{"formula": "bare anatase TiO2(101)", "case": "ordered monolayer of the phosphonic acid C12H24F3O3P (R-PO(OH)2 → RPO3H* + H*, R = 12,12,12-trifluorododecyl, H* on a surface anion), 2.58 molecules per nm², 1 per cell", "xc": "rev-vdW-DF2", "number of gauche dihedrals in the tail chains [per cell]": 0, "mean number of surface anchoring bonds [per molecule]": 2, "avg. bond length, adsorbate O to substrate Ti [Å]": 2.01}